First-principles data

[r²SCAN+rVV10] P4/nmm PaAs2(001) on P21/c Ag2SiS3(001) (remark: this method failed a lab check: work of separation): work of separation = 0.691 J/m²
[r²SCAN+rVV10 with HSE06 band edges] film of Bi(0001) on SnO₂(100): electron barrier = -0.610 eV